First-principles data

substitutional H on an O site in amorphous indium scandium oxide (In/Sc = 5/1), charge +1, with H bonded to In at 1.90 Å, Sc at 2.19 Å, In at 2.31 Å, and 2.51 Å from the nearest O
functional: r2SCAN
remark: a learned potential made the glass; this method's wavenumbers just missed their lab check
highest harmonic wavenumber of H: 1235 cm-1
Bader charge of H: -0.53 e

an O vacancy holding one H in amorphous In-Sn-Zn oxide (In:Sn:Zn = 4:1:1), charge +1, with H bonded to Zn at 1.76 Å, Sn at 1.81 Å, and 2.50 Å from the nearest O
functional: r2SCAN
remark: a learned potential made the glass; this method's wavenumbers just missed their lab check
highest harmonic wavenumber of H: 1672 cm-1
Bader charge of H: -0.43 e

H interstitial in amorphous In-W-Zn-O (In:W:Zn = 3:1:2), charge -1, with H bonded to Zn at 1.69 Å, In at 2.13 Å, and 2.55 Å from the nearest O
functional: r2SCAN
remark: a learned potential made the glass; this method's wavenumbers just missed their lab check
highest harmonic wavenumber of H: 1252 cm-1
Bader charge of H: -0.43 e

O vacancy filled by one H in amorphous Al-Sn-Zn oxide, Al:Sn:Zn atomic ratio 1:2:4, charge -1, with H bonded to Sn at 1.76 Å, and 2.51 Å from the nearest O
functional: r2SCAN
remark: a learned potential made the glass; this method's wavenumbers just missed their lab check
highest harmonic wavenumber of H: 1726 cm-1
Bader charge of H: -0.43 e

interstitial H in non-crystalline SnO2, charge -1, with H bonded to Sn at 1.71 Å, and 2.68 Å from the nearest O
functional: r2SCAN
remark: a learned potential made the glass; this method's wavenumbers just missed their lab check
highest harmonic wavenumber of H: 1916 cm-1
Bader charge of H: -0.29 e

interstitial H in amorphous In-W oxide (In:W = 14:1), charge -1, with H bonded to In at 1.72 Å, In at 1.86 Å, and 2.45 Å from the nearest O
functional: r2SCAN
remark: a learned potential made the glass; this method's wavenumbers just missed their lab check
highest harmonic wavenumber of H: 2062 cm-1
Bader charge of H: -0.40 e

H interstitial in amorphous In-Si-Zn-O (In:Si:Zn = 3:1:2), charge -1, with H bonded to Zn at 1.69 Å, In at 2.02 Å, and 2.68 Å from the nearest O
functional: r2SCAN
remark: a learned potential made the glass; this method's wavenumbers just missed their lab check
highest harmonic wavenumber of H: 1366 cm-1
Bader charge of H: -0.47 e

substitutional H on an O site in amorphous indium germanium oxide (In/Ge = 5/1), charge +1, with H bonded to In at 1.85 Å, In at 2.13 Å, In at 2.27 Å, and 2.65 Å from the nearest O
functional: r2SCAN
remark: a learned potential made the glass; this method's wavenumbers just missed their lab check
highest harmonic wavenumber of H: 1472 cm-1
Bader charge of H: -0.48 e

substitutional H on an O site in amorphous indium titanium oxide (In/Ti = 5/1), charge +1, with H bonded to Ti at 1.86 Å, Ti at 1.99 Å, and 2.37 Å from the nearest O
functional: r2SCAN
remark: a learned potential made the glass; this method's wavenumbers just missed their lab check
highest harmonic wavenumber of H: 1319 cm-1
Bader charge of H: -0.56 e

interstitial H in amorphous In-Y oxide (In:Y = 5:1), charge -1, with H bonded to In at 1.87 Å, In at 1.98 Å, and 2.50 Å from the nearest O
functional: r2SCAN
remark: a learned potential made the glass; this method's wavenumbers just missed their lab check
highest harmonic wavenumber of H: 1326 cm-1
Bader charge of H: -0.45 e

H interstitial in amorphous In-Hf-Zn-O (In:Hf:Zn = 3:1:2), charge -1, with H bonded to In at 1.87 Å, In at 2.07 Å, and 2.44 Å from the nearest O
functional: r2SCAN
remark: a learned potential made the glass; this method's wavenumbers just missed their lab check
highest harmonic wavenumber of H: 1345 cm-1
Bader charge of H: -0.47 e

one H captured at an O vacancy in the amorphous phase of In2O3 (cells of 150 atoms), charge -1, with H bonded to In at 1.87 Å, In at 1.91 Å, and 2.60 Å from the nearest O
functional: r2SCAN
remark: a learned potential made the glass; this method's wavenumbers just missed their lab check
highest harmonic wavenumber of H: 1483 cm-1
Bader charge of H: -0.44 e

H_i defect in amorphous In-Nb oxide, cation ratio In:Nb = 5:1, charge -1, with H bonded to In at 1.91 Å, In at 1.91 Å, In at 2.10 Å, and 2.27 Å from the nearest O
functional: r2SCAN
remark: a learned potential made the glass; this method's wavenumbers just missed their lab check
highest harmonic wavenumber of H: 1557 cm-1
Bader charge of H: -0.47 e